Calculated properties

NiGa2Al (P21/m), neutral Al-on-Ni antisite, 24-atom cell; r2SCAN-L; density of electronic states g(E) within roughly 0.4 eV on either side of the Fermi level: 0.316 states/eV per atom
Y8GeP3Te4 (R-3m), neutral yttrium vacancy (next to 1 Ge, 2 P and 3 Te), 32-atom supercell; r2SCAN; mean outward NN displacement Δr around the defect: 0.002 Å; maximum change in position of a host atom: 0.106 Å
Ti2V2GeSi (P4mm), substitutional molybdenum impurity at the vanadium site, 1/8 substitution; HSE06 (remark: doubtful: it includes the strain energy of another functional's geometry); substitution energy E_sub: 0.32 eV
AgSn2Bi (001) (Cmcm), 17.1 Å thick film; PBEsol; E_vac − E_F: 4.13 eV
MoTlOCl4, substitutional nitrogen impurity at the oxygen site in a sheet, 1/4 substitution; HSE06; unit-cell edge length a: 4.214 Å; unit-cell parameter b: 7.388 Å; thickness d from the bottommost to the topmost atom: 3.274 Å; mean shortest interatomic distance from the doping site: 1.632 Å; change in the in-plane area per atom: -0.800 %
Rb2PdH2 (I4/mmm); rSCAN; hole eff. mass (directional harmonic avg.): 1.909 m0
NbSe2 (P63/mmc), Ca substituting for Nb (site 2 of 2), 1 in 12; r2SCAN; density of electronic states g(E) within roughly 0.4 eV on either side of the Fermi level: 0.543 states/eV per atom
BaZnCr2O8 (R-3), neutral zinc vacancy, 48-atom supercell; PBEsol; total spin moment m_s of the cell: 2 Bohr magnetons; maximum local spin moment: 0.095 Bohr magnetons
Ir2Bi2TeS (P21); HSE06; volume: 21.4 Å³/atom
RhCo2Al4 (R-3m); HISS; density of electronic states g(E) within roughly 0.4 eV on either side of the Fermi level: 0.412 states/eV per atom
LaPt5Sb (P-1), neutral Pt vacancy (11-fold site), 42-atom cell, from the pure elements; PET-MAD-S 1.6 (machine-learned potential); ΔE_f: 1.36 eV
Cu2HgGeS3Te (Cm); PBEsol (remark: without LO-TO splitting); highest optical phonon frequency at Γ: 348 1/cm
CoSn (Pm-3m); OFR2; density of electronic states g(E) within roughly 0.4 eV on either side of the Fermi level: 0.723 states/eV per atom; spin polarization around the Fermi energy: -50.55 %; maximum local spin moment: 0.863 Bohr magnetons
CdHg2Zn2Se5 (100) (Imm2), 6.2 Å thick film; HSE06; surface energy γ: 0.29 J/m^2
Zr2TiGeO8 (Cmmm); DD-RSH-CAM; theoretical largest eigenvalue gap in the neighborhood of the Fermi level: 4.504 eV; theoretical energy of the lowest unoccupied state relative to the highest occupied state: 4.504 eV
AlPSiS (P3m1), sheet, 2 layers; rVV10; hole eff. mass (directional harmonic avg.): 3.895 m0
SrPd2Al (R-3m), (11-20) surface, 8.7 Å film; PET-OMat-S (machine-learned potential); surface energy γ: 0.90 J/m^2
In3Ga4AlN8 (R3m), neutral indium vacancy (site 3 of 3), 48-atom cell, chemical potentials of the pure elements; PBEsol; ΔE_f: 6.04 eV
ZrNb3C3 (R3m), (11-20) surface, 7.9 Å film; r2SCAN; surface energy γ: 2.95 J/m^2
Ca5PdAg4 (P4/mmm); PBEsol; density of electronic states g(E) within roughly 0.2 eV on either side of the Fermi level: 0.625 states/eV per atom
HfTiS2Se2 (C2/m); SCAN+rVV10 (remark: doubtful: it includes the strain energy of another functional's geometry); ΔH_f: -1.53 eV/atom
monoclinic nickel tungstate (010), 16.9 Å thick film; vdW-DF (remark: not the ground state); magnetic moment: 0.33 μB per atom
Na4Ag2I5Cl (C2/m); MACE-MPA-0 (machine-learned potential); volume: 31.8 Å³/atom
Hf5Ti3C8 (P1), neutral carbon vacancy (site 7 of 8), 48-atom supercell; r2SCAN+SOC; density of electronic states g(E) within roughly 0.4 eV on either side of the Fermi level: 0.168 states/eV per atom
Ca3SeTe2 (P-3m1); rev-vdW-DF2; electron effective mass: 0.34 m0
Rb2NaZrOF5 (I4mm), neutral sodium-on-rubidium antisite defect, 30-atom cell, chemical potentials of the pure elements; PET-OMat-S (machine-learned potential); ΔE_f: 0.55 eV
HfZr3N2 (010) (Amm2), 15.2 Å thick film; HSEsol; density of electronic states g(E) within roughly 0.2 eV on either side of the Fermi level: 0.435 states/eV per atom
V4W (10-11) (R-3m), 10.6 Å thick film; PET-OMat-S (machine-learned potential); surface energy γ: 2.71 J/m^2
Pt11Al5 (P2/m); PBEsol; density of electronic states g(E) within roughly 0.4 eV on either side of the Fermi level: 0.349 states/eV per atom
CaAs (P-62m); SCAN (remark: doubtful: the gap is so narrow that the bands may be crossed or inverted); theoretical electronic band gap: 0.06 eV
InMnGaF6 (P312); PBEsol; magnetic moment: 0.56 μB per atom
Zr3FeAl3Si2 (P-62m); r2SCAN+rVV10; volume: 16.4 Å³/atom